Calculated properties

KSrFe4As4 (space group C2/m, #12), [001] axis strained uniaxially by -0.5%
functional: SevenNet-0 (machine-learned potential)
energy relative to the unstrained cell: 0.109 meV/atom
uniaxial stress, positive in tension: -0.372 GPa

NaBiZr2O6 (space group R3, #146), -1% isotropic strain within the (10-10) plane
functional: DFT (r2SCAN)
energy relative to the unstrained cell: 1.750 meV/atom
mean in-plane stress, positive in tension: -2.075 GPa

Ti6CN5 (space group P2/m, #10), under +2.25% shear between [010] and [100]
functional: PET-MAD-S 1.6 (machine-learned potential)
energy relative to the unstrained cell: 2.364 meV/atom
shear stress: 3.539 GPa

Si2CGe (space group P3m1), +2% biaxial strain in the (10-10) plane
functional: DFT (PBE)
remark: doubtful
energy relative to the unstrained cell: 7.291 meV/atom

Hf2TiS3Se3 (space group Cm, #8), under biaxial strain of +1.5% in the (001) plane, other dimensions fixed
functional: rev-vdW-DF2
energy relative to the unstrained cell: 4.454 meV/atom
mean in-plane stress, positive in tension: 2.209 GPa

Pb7Bi4Se13 (space group C2/m, #12), [100] axis strained uniaxially by -0.5%
functional: GFN1-xTB (tight binding)
energy relative to the unstrained cell: 0.098 meV/atom
uniaxial stress, positive in tension: -0.224 GPa

18R-ZnS (space group R3m), -1% uniaxial strain along [0001]
functional: Stillinger-Weber (force field)
energy relative to the unstrained cell: 0.416 meV/atom
uniaxial stress, positive in tension: -0.681 GPa

L10 NiFe (space group P4/mmm), +2% biaxial strain in the (001) plane, other dimensions held
functional: EAM (force field)
energy relative to the unstrained cell: 15.98 meV/atom
mean in-plane stress, positive in tension: 11.48 GPa